First-principles data

compound  space group  theory  volume per atom [Å³ per atom]
Hf2PtS2Se2Te2  Cm  PET-MAD-S 1.6+D3(BJ) (machine-learned potential)  24.6